Simulation summary

At the RPA, on RPBE's structures level, B2 CuSc (110) (space group Pm$\bar{3}$m) (sites: 1) shows an adsorption energy ΔE$_{ads}$ of H at the random-phase approximation (RPA) level of -0.79 eV, an adsorption energy ΔE$_{ads}$ of N at the random-phase approximation (RPA) level of -2.14 eV and an E$_{ads}$(H) − E$_{ads}$(N) (RPA) of 1.34 eV.
According to r2SCAN, ZrLa$_2$S$_5$ (space group Pnma) has a r2SCAN-calculated ε$_{inf}$ of 8.19.